gaseous TaO(OMe)3⁻, doublet, anion of: trimethoxooxotantalum; ωB97X-D3(BJ) (remark: the ion is at best metastable); zero-point vibrational energy 3.434 eV